Calculated properties

Within DD-PBE0 on HSE06 geometries, a vacancy–N defect pair (V(O)–N(O)) in wurtzite zinc oxide (charge 0, spin 1/2, about Cs symmetry, nucleus: Zn with 3 O at 1.93 to 1.98 Å, 3.37 Å from the atom with the most spin) (remark: this charge is never the stable one) is found to have a quadrupole coupling constant of ⁶⁷Zn of 40.6 MHz and a ∫(ρ↑ − ρ↓) dV over the atom's Voronoi cell of 0.134 electrons.